Within rev-vdW-DF2, the reaction Ru(dmpd)2* → Ru(CH3C(CH)CHC(CH2)CH3)(dmpd)* + H* on Ru(0001) precovered with 7.5 O per nm² (1.59 nm² cell, dmpd: 2,4-dimethylpentadienyl) is found to have a d_TS(C-H), breaking bond of 1.55 Å, a ν‡ (magnitude of the imaginary frequency, fixed slab) of 582 cm^-1, a total net Bader charge of the adsorbed species in the TS geometry of 0.24 e and a zero-point energy correction to the forward activation energy of -0.27 eV.
Within rev-vdW-DF2, CH3C(CH)CH3_ads → CH3C(C)CH3_ads + H_ads on silicon-terminated Mo5Si3(110) is found to have a d_TS(C-H), breaking bond of 1.58 Å, a ν‡ (magnitude of the imaginary frequency, fixed slab) of 845 cm^-1, a total net Bader charge of the adsorbed species in the TS geometry of -1.13 e and a zero-point energy correction to the forward activation energy of -0.15 eV.
the reaction Mo(CH2CHCH2)Cp(CO)2* → Mo(CH2CCH2)Cp(CO)2* + H* on Mo(321) precovered with 1.8 CH2CHCH2 per nm² (A = 1.67 nm²) was studied in rev-vdW-DF2 (remark: the layer rearranges into a higher form than its reference, and a lower one may exist; the search may have missed a lower arrangement of the layer), where its d_TS(C-H), breaking bond equals 1.70 Å, its ν‡ (magnitude of the imaginary frequency, fixed slab) equals 1024 cm^-1, its total net Bader charge of the adsorbed species in the TS geometry equals -3.51 e and its zero-point energy correction to the forward activation energy equals -0.15 eV.
Within rev-vdW-DF2, CH3C(CH2)CH3_ads → CH3C(CH2)CH2_ads + H_ads on aluminum-terminated NiAl(100) is found to have a d_TS(C-H), breaking bond of 1.57 Å, a ν‡ (magnitude of the imaginary frequency, fixed slab) of 1242 cm^-1, a total net Bader charge of the adsorbed species in the TS geometry of -2.10 e and a zero-point energy correction to the forward activation energy of -0.18 eV.
Within rev-vdW-DF2, the elementary step N(CH3)2* → CH3NCH2* + H* on the Si-terminated (10-12) surface of NbSi2 at a preadsorbed Si coverage of 13.7 nm⁻² (A = 1.53 nm²) (remark: the layer has a lower arrangement that the search missed; the surface itself rearranges) is found to have a d_TS(C-H), breaking bond of 1.76 Å, a ν‡ (magnitude of the imaginary frequency, fixed slab) of 579 cm^-1, a total net Bader charge of the adsorbed species in the TS geometry of -0.79 e and a zero-point energy correction to the forward activation energy of -0.15 eV.
Within rev-vdW-DF2, cyclo[C(CH3)CCCHCH(O)]_ad + O_ad → cyclo[C(CH2)CCCHCH(O)]_ad + OH_ad on the (100) surface of Ir is found to have a d_TS(C-H), breaking bond of 1.43 Å, a H-O bond length in the transition state (forming bond) of 1.17 Å, a ν‡ (magnitude of the imaginary frequency, fixed slab) of 1294 cm^-1, a total net Bader charge of the adsorbed species in the TS geometry of -1.46 e and a zero-point energy correction to the forward activation energy of -0.15 eV.
the reaction Mo(N(CH3)2)4* → Mo(CH3NCH2)(N(CH3)2)3* + H* on Si-terminated tetragonal MoSi2(112) precovered with 3.6 N(CH3)2 per nm² (A = 1.65 nm²) was studied in rev-vdW-DF2, where its d_TS(C-H), breaking bond equals 1.78 Å, its ν‡ (magnitude of the imaginary frequency, fixed slab) equals 617 cm^-1, its total net Bader charge of the adsorbed species in the TS geometry equals 0.01 e and its zero-point energy correction to the forward activation energy equals -0.16 eV.
CH3NC(CH3)O(ads) → CH3C(O)NCH2(ads) + H(ads) on the Co(0001) surface was studied in rev-vdW-DF2, where its d_TS(C-H), breaking bond equals 1.54 Å, its ν‡ (magnitude of the imaginary frequency, fixed slab) equals 987 cm^-1, its total net Bader charge of the adsorbed species in the TS geometry equals -0.71 e and its zero-point energy correction to the forward activation energy equals -0.17 eV.
the reaction Rh(acac)(CO)2* + O* → Rh(CH3C(O)CHC(CH2)O)(CO)2* + OH* on Rh(211) precovered with 7.9 O per nm² (1.78 nm² cell, acac: acetylacetonate) was studied in rev-vdW-DF2 (remark: the barrier may be too high, as the path starts above the reactants' lowest state; the layer rearranges into a higher form than its reference, and a lower one may exist), where its d_TS(C-H), breaking bond equals 1.34 Å, its H-O bond length in the transition state (forming bond) equals 1.27 Å, its ν‡ (magnitude of the imaginary frequency, fixed slab) equals 1284 cm^-1, its total net Bader charge of the adsorbed species in the TS geometry equals -0.78 e and its zero-point energy correction to the forward activation energy equals -0.22 eV.
Within rev-vdW-DF2, the reaction CoCp2* → Co(cyclo[CCHCHCHCH])(Cp)* + H* on Co/Si-terminated CoSi(100) precovered with 5.1 CH3 per nm² (A = 1.56 nm²) is found to have a d_TS(C-H), breaking bond of 1.51 Å, a ν‡ (magnitude of the imaginary frequency, fixed slab) of 692 cm^-1, a total net Bader charge of the adsorbed species in the TS geometry of 0.15 e and a zero-point energy correction to the forward activation energy of -0.11 eV.
the reaction dmap* → CH3N(CH3)CH2C(CH3)O* + H* on Al-terminated Ni2Al3(10-11) (dmap: 1-dimethylamino-2-propoxide) was studied in rev-vdW-DF2 (remark: the barrier may be too low, as DFT didn't follow the whole path), where its d_TS(C-H), breaking bond equals 1.99 Å, its ν‡ (magnitude of the imaginary frequency, fixed slab) equals 316 cm^-1, its total net Bader charge of the adsorbed species in the TS geometry equals -1.28 e and its zero-point energy correction to the forward activation energy equals -0.22 eV.
Within rev-vdW-DF2, the reaction Co(acac)3* → Co(CH3C(O)CHC(CH2)O)(acac)2* + H* on Si-terminated CoSi2(111) precovered with 16.1 Si per nm² (1.49 nm² cell, acac: acetylacetonate) is found to have a d_TS(C-H), breaking bond of 1.27 Å, a ν‡ (magnitude of the imaginary frequency, fixed slab) of 339 cm^-1, a total net Bader charge of the adsorbed species in the TS geometry of -2.15 e and a zero-point energy correction to the forward activation energy of -0.16 eV.